formula & symmetry & method & result & experiment \\
\hline
Tl2InPuCl8 & P2/m & r²SCAN+rVV10 & site moments (Pu) 4.70 μB & - \\
Co1 La1 N4 Zr2 & Cmcm & r2SCAN & field gradient Vzz (La) -9.45 ×10²¹ V/m²; field gradient's asymmetry (La) 0.80; quadrupole coupling size (La) 47.1 MHz; highest NQR line (La) 9.40 MHz; field gradient Vzz (Co) 5.23 ×10²¹ V/m²; field gradient's asymmetry (Co) 0.32 & - \\
Ir1 Zn4 & I4/m & r2SCAN & states at Fermi level with spin-orbit coupling 0.31 per eV per atom; cohesive energy with spin-orbit coupling 2.66 eV/atom & - \\
Ga1 Te1 & R3̄m & r²SCAN+rVV10 & bulk over shear modulus 1.51; longitudinal sound speed 3.03 km/s; transverse sound speed 1.80 km/s; mean sound speed 1.99 km/s; Debye temperature 190 K; minimum lattice thermal conductivity 0.38 W/(m K) & Ga1 Te1 (monoclinic, C2/m): Debye temperature = 158 K \\
Ge1 Se2 Zn1 & R3m & r²SCAN+rVV10 shifted to the HSE06 gap & calculated onset above band gap 0.19 eV; onset of direct absorption at 10 per μm 2.36 eV; direct absorption at 589 nm 2.8 per μm; efficiency of an ideal solar cell 0.5 μm thick by direct absorption 23.3 % & - \\
Se7 Sr5 & P1̄ & r²SCAN+rVV10 & electron mass (at 20° from [1−11]) 0.73 m_e; electron mass (at 23° from b) 3.0 m_e; electron mass (at 31° from the normal to the bc plane) 5.1 m_e & - \\
C₈H₁₇B₁₀NO & P2₁ & r²SCAN+rVV10 & electrons per atom (filled shells, C 2p) 2.9; band centre from the valence band top (filled shells, C 2p) -4.79 eV; electrons per atom (filled shells, H 1s) 0.8; band centre from the valence band top (filled shells, H 1s) -3.89 eV; electrons per atom (filled shells, B 2p) 2.2; band centre from the valence band top (filled shells, B 2p) -3.39 eV & - \\
Sb2 Se5 Sr2 & Ima2 & r²SCAN+rVV10 & nearest neighbours (Sb–Se) 2.55 Å; nearest neighbours (Sr–Se) 3.04 Å & - \\
Mo4 Na5 O16 Tb1 & I4₁/a & r²SCAN shifted to the HSE06 gap & refractive index at 589 nm (across c) 1.94; refractive index at 589 nm (along c) 1.95 & - \\
Hf1 Ir3 Ti2 & P4/mmm & r2SCAN & interband ε2 (3 eV) 22; interband ε2 (5 eV) 15 & - \\
ZrF₄·3H₂O & P2₁/c & r²SCAN+rVV10 & bulk over shear modulus 2.36; longitudinal sound speed 4.21 km/s; transverse sound speed 2.19 km/s; mean sound speed 2.45 km/s; Debye temperature 349 K; minimum lattice thermal conductivity 1.1 W/(m K) & - \\
Ba1 F8 Sb2 & C2/m & r2SCAN & r2SCAN gap without the coupling 4.88 eV & - \\
Cu3 La4 O4 S4 & I4̄2m & r2SCAN & electrons per atom (filled shells, O 2p) 4.6; band centre from the Fermi level (filled shells, O 2p) -2.96 eV; electrons per atom (filled shells, S 3p) 4.8; band centre from the Fermi level (filled shells, S 3p) -3.02 eV & - \\
pyrite-type CoSe₂ & - & r2SCAN & wavelength (dip in reflectance) 400 nm; reflectance (dip in reflectance) 36 % & - \\
K1 P1 Pd1 & P2₁/c & r²SCAN+rVV10 & nearest neighbours (Pd–P) 2.29 Å; nearest neighbours (K–Pd) 3.13 Å & - \\
Ba1 H1 Li2 P1 & Cmcm & r2SCAN & calculated least direct gap 1.64 eV & - \\
Au1 Co1 O4 Rb2 & Amm2 & HSE06 & sizes of the largest moments within atomic spheres (Co) 1.69 μB & - \\
Br1 Cl5 Rb6 & C2/m & HSE06 & calculated least direct gap 6.03 eV; calculated band gap with spin-orbit coupling 5.91 eV; calculated least direct gap with spin-orbit coupling 5.91 eV & - \\
Te2 Tm1 & P4/nmm & r²SCAN+rVV10 & mean Bader charge (Tm) 1.77 e; mean Bader charge (Te) -0.89 e & - \\
F3 O5 V3 & Cc & r²SCAN+U & other spins edge below the valence band top 1.72 eV; other spins edge above the conduction band bottom 0.66 eV & - \\
NiCo5Te8 & F-43m & r2SCAN & mean Bader charge (Ni) 0.03 e; mean Bader charge (Co) 0.17 e; mean Bader charge (Te) -0.11 e & - \\
Sc2Co3Ni & R-3m & r2SCAN & bulk modulus 141 GPa & - \\
Cu2 Sc1 Zn5 & Immm & r2SCAN & field gradient Vzz (Sc) 3.25 ×10²¹ V/m²; field gradient's asymmetry (Sc) 0.48; quadrupole coupling size (Sc) 17.3 MHz; highest NQR line (Sc) 3.62 MHz; field gradient Vzz (Cu) 3.27 ×10²¹ V/m²; field gradient's asymmetry (Cu) 0.25 & - \\
SmMg2H7 & P41212 & r²SCAN shifted to the HSE06 gap & refractive index at 589 nm (across c) 2.44; refractive index at 589 nm (along c) 2.48 & - \\
Ba2Rh3IrGe4 & P-4m2 & r2SCAN & mean Bader basin volume (Ba) 26.1 Å³; mean Bader basin volume (Rh) 19.7 Å³; mean Bader basin volume (Ir) 22.4 Å³; mean Bader basin volume (Ge) 20.0 Å³ & - \\
Bi1 C1 Y3 & Cmcm & r2SCAN & elastic constant (C44) 54.0 GPa; elastic constant (C55) 57.0 GPa; elastic constant (C66) 52.3 GPa & - \\
Au1 Nb1 Pd1 Rh1 & I4̄m2 & r2SCAN & resistivity times mean free path along worst axis 15.6 ×10⁻¹⁶ Ω m² & - \\
Pd3 Ta1 Ti4 & Pmmm & r2SCAN & formation energy -0.39 eV/atom & - \\
F6 Na1 V1 Zn1 & P3̄1c & r²SCAN+U & nearest neighbours (V–F) 1.95 Å; nearest neighbours (Zn–F) 2.04 Å; nearest neighbours (Na–F) 2.31 Å & - \\
Li2FeCl4 & Cmmm & r²SCAN+U & electron mass (along c) 6.9 m_e & - \\
NbRuPdPt & Pmmm & r2SCAN & reflectance (450 nm) 63 %; reflectance (550 nm) 66 %; reflectance (633 nm) 65 %; reflectance (650 nm) 65 % & - \\
Fe3 Ge1 Zn1 & R3̄m & r2SCAN & log moment slope with log volume 0.65; hydrostatic bulk modulus 121 GPa & - \\